DFT results

Calculations on an O atom (bonded to 1 Al at 1.76 Å and 2 Zr at 2.04 to 2.24 Å; 2.0 Å from the defect's centre; 0.6 Å into the amorphous Al2O3 from the interface) at an O vacancy (charge +2; 2.0 Å into the amorphous Al2O3 from the interface) in a stack of a-ZrO₂-coated a-Al₂O₃ with HSE06 (remark: one small model of the interface; includes a wider rearrangement of the stack) yield an intrinsic-atomic-orbital (IAO) charge of O (ground state) of -0.83 e.
With HSE06, we obtain for an O atom (bonded to 1 Ga at 1.88 Å and 3 Zn at 2.02 to 2.17 Å; 5.0 Å from the defect's centre; 5.8 Å into the amorphous InGaZn4O7 from the other interface) at an O vacancy (charge 0; 5.5 Å into the amorphous InGaZn4O7 from the interface) in a stack of amorphous HfO2 on amorphous InGaZn4O7 (remark: one small model of the interface) an intrinsic-atomic-orbital (IAO) charge of O (ground state) of -1.18 e.
Calculations on an O atom (bonded to 2 Hf at 1.93 to 1.98 Å with an angle of 109°; 3.0 Å from the defect's centre; 1.2 Å into the amorphous HfO2 from the interface) at an O dangling bond (backed by one Hf) with Cl in place of the O (charge 0; 1.2 Å into the amorphous HfO2 from the interface) in a stack of amorphous HfO₂ on single-layer WSe₂ with HSE06 on HSE06+D3(BJ) geometries (remark: one small model of the interface) yield an intrinsic-atomic-orbital (IAO) charge of O (ground state) of -0.74 e.
With HSE06, we obtain for an O atom (bonded to 1 O at 1.32 Å, 1 Si at 1.79 Å and 1 Hf at 2.32 Å; bonded to the added O; 0.2 Å into the amorphous SiO2 from the interface) at interstitial O (charge +1; spin moment 1 μB; 0.6 Å into the amorphous HfO2 from the interface) in a stack of a-HfO₂-coated a-SiO₂ (remark: one small model of the interface; a lower structure may be missing) an intrinsic-atomic-orbital (IAO) charge of O (ground state) of -0.30 e.
With HSE06, we obtain for an O atom (bonded to 3 Al at 1.79 to 1.96 Å; 4.8 Å from the defect's centre; 4.0 Å into the amorphous Al2O3 from the interface at the C face (000-1) of 4H-SiC) at an O vacancy (charge -2; 1.8 Å into the amorphous Al2O3 from the interface at the C face (000-1) of 4H-SiC) in a stack of heterostructure of Al₂O₃ on 4H-SiC with (0001) substrate orientation (remark: one small model of the interface) an intrinsic-atomic-orbital (IAO) charge of O (ground state) of -0.88 e.
Calculations on an O atom (bonded to 3 Hf at 1.97 to 2.66 Å; 2.8 Å from the defect's centre; 2.5 Å into the amorphous HfO2 from the SiO2/HfO2 interface nearest the channel's upper face) at an O vacancy (charge 0; 2.9 Å into the amorphous HfO2 from the SiO2/HfO2 interface nearest the channel's upper face) in a stack of HfO2/SiO2 on Si(110) with HSE06 (remark: one small model of the interface) yield an intrinsic-atomic-orbital (IAO) charge of O (ground state) of -0.78 e.
With HSE06, we obtain for an O atom (bonded to 3 Si at 1.75 to 1.76 Å; 4.2 Å from the defect's centre; 3.1 Å into the amorphous SiO2 from the interface at the Si face (0001) of 4H-SiC) at an O vacancy (charge +2; 5.4 Å into the amorphous SiO2 from the interface at the C face (000-1) of 4H-SiC) in a stack of nitrided SiO2 on the polar faces of 4H-SiC (remark: one small model of the interface; not converged with the cell's size) an intrinsic-atomic-orbital (IAO) charge of O (ground state) of -0.87 e.
Calculations on an O atom (bonded to 2 Si at 1.60 to 1.62 Å with an angle of 149°; 4.3 Å from the defect's centre; 4.2 Å into the amorphous SiO2 from the other interface) at interstitial H (charge -1; 5.3 Å into the amorphous SiO2 from the interface) in a stack of SiO₂ on Si(001) with 1.5% biaxial tension with HSE06 (remark: one small model of the interface) yield an intrinsic-atomic-orbital (IAO) charge of O (ground state) of -0.93 e.
With HSE06, we obtain for an O atom (bonded to 2 Si at 1.62 to 1.64 Å with an angle of 128°; 4.0 Å from the defect's centre; 1.4 Å into the amorphous SiO2 from the interface at the N face (000-1) of GaN) at an O vacancy (charge +2; 1.3 Å into the amorphous SiO2 from the interface at the N face (000-1) of GaN) in a stack of SiO2 on the polar faces of GaN (remark: one small model of the interface; includes a wider rearrangement of the stack) an intrinsic-atomic-orbital (IAO) charge of O (ground state) of -0.90 e.